{"formula": "AuLiTe", "sg": "P6₃/mmc, No. 194", "xc": "GGA-PBEsol", "ΔHf [eV atom⁻¹]": -0.4}
{"formula": "AlInO₃", "sg": "R3c, No. 161", "xc": "LDA", "remark": "doubtful: it includes the strain energy of another functional's geometry", "ΔHf [eV atom⁻¹]": -2.6}